[r2SCAN+rVV10] amorphous InGaZnO4 with 6.9 OH per nm², band of the antisymmetric W-O stretch of O bonded to Ga and W (mixed with the Ga-O stretch of O bonded to Ga and W; one mode per cell) at the reacting site after the step O-H* + O-WF5* → (O)2WF4* + HF (earlier: WF6 binds at O-H and loses F as HF), 1.2 nm² cell (remark: not checked against measurements; one small patch, and a learned potential made the glass; the product may have lower forms): infrared intensity (per cell, field normal to the surface) = 7.6 km/mol
[rev-vdW-DF2 with spin-orbit coupling] AbC AbC-stacked parallel MgCl2-on-HfS2 heterobilayer, site letters run upward, cations lowercase and anions uppercase, layers constrained to equal in-plane lattice constants (remark: not checked against measurements): valence band maximum relative to the vacuum above (at Γ) = -6.358 eV, share of the valence band maximum on layer 1 from the bottom = 100 %, share of the valence band maximum on layer 2 from the bottom = 0.00 %, conduction band minimum relative to the vacuum above (at M) = -5.239 eV, share of the conduction band minimum on layer 1 from the bottom = 100 %, share of the conduction band minimum on layer 2 from the bottom = 0.00 %
[r2SCAN+rVV10 on rescaled rev-vdW-DF2 geometries] substitutional Nb at the Rh site 4.3 Å below the Al/Rh-terminated RhAl(110) surface (remark: the same calculation in rev-vdW-DF2 missed its lab check on pure metals): substitution energy (Nb taken from solid Nb, Rh returned to solid Rh) = 3.48 eV
[PBEsol ΔSCF on HSE06 geometries] SiO2 on (111) silicon (model 2), O atom (bonded to 2 Si at 1.61 to 1.66 Å with an angle of 140°; 3.8 Å from the defect's centre; at the interface) at a Si dangling bond (backed by three Si, a centre of the Pb family) (charge 0; spin moment 1 μB; 1.6 Å into the Si from the interface) in a stack (remark: atoms' shifts narrowly missed their lab check; one small model of the interface): initial-state part of the O 1s shift (relative to the same atom without the defect) = 0.00 eV, final-state (screening) part of the O 1s shift (relative to the same atom without the defect) = -0.01 eV